Relaxed structures from a DFT study of cleavage through a sheet of Si on Mo sites in the (100) plane of Mo (Im-3m); 2.52 Si per nm² or 1 per 4 primitive cells of the plane, neutral cell, cut between atomic planes 1.58 Å apart

They can include metastable forms, forms that only their symmetry keeps from distorting, and reference structures, such as a clean host or a free molecule. Many lattices were held, and may come from another functional. Learned potentials proposed many of the starting structures, and made any amorphous part.

A slab (39 Mo and 1 Si atoms), relaxed in r2SCAN with the first 8 atoms held:
40
Lattice="6.3028 0 0 0 6.3028 0 0 0 26.7" pbc="T T F"
Mo 1.576 1.576 12.553
Mo 4.727 1.576 12.553
Mo 1.576 4.727 12.553
Mo 4.727 4.727 12.553
Mo 0 0 14.128
Mo 3.151 0 14.128
Mo 0 3.151 14.128
Mo 3.151 3.151 14.128
Mo 1.403 1.403 6.358
Mo 4.907 1.748 6.358
Mo 4.553 4.553 6.361
Mo 1.748 4.907 6.358
Mo 3.161 0.01 7.793
Mo 3.142 3.142 7.792
Mo 0.01 3.161 7.793
Mo 6.295 6.295 7.791
Mo 1.575 1.575 9.405
Mo 4.731 1.579 9.406
Mo 1.579 4.731 9.406
Mo 4.727 4.727 9.408
Mo 3.15 3.15 10.952
Mo 6.302 3.151 10.957
Mo 3.151 6.302 10.957
Mo 6.301 6.301 10.957
Mo 1.579 1.579 15.728
Mo 4.725 1.576 15.727
Mo 1.577 4.725 15.727
Mo 4.725 4.725 15.727
Mo 3.152 0 17.248
Mo 0 3.152 17.248
Mo 6.302 6.302 17.229
Mo 3.151 3.151 17.323
Mo 1.551 1.551 18.909
Mo 4.752 1.551 18.909
Mo 1.551 4.752 18.909
Mo 4.752 4.752 18.912
Si 3.151 3.151 20.224
Mo 3.148 0.007 20.257
Mo 0.007 3.148 20.257
Mo 6.299 6.299 20.25

A periodic cell of the crystal with a sheet of the guest (Mo39Si), relaxed in r2SCAN with its height free:
{"group": "P4/mmm", "cell": {"a": 6.303, "c": 15.722}, "sites": [["Mo", "1b", 0, 0, 0.5], ["Mo", "2e", 0, 0.5, 0.5], ["Mo", "2g", 0, 0, 0.1011], ["Mo", "2g", 0, 0, 0.3009], ["Mo", "2h", 0.5, 0.5, 0.1012], ["Mo", "2h", 0.5, 0.5, 0.3031], ["Mo", "4i", 0, 0.5, 0.1001], ["Mo", "4i", 0, 0.5, 0.3003], ["Mo", "4j", 0.25, 0.25, 0], ["Mo", "8r", 0.2491, 0.2491, 0.4001], ["Mo", "8r", 0.25, 0.25, 0.2006], ["Si", "1d", 0.5, 0.5, 0.5]]}
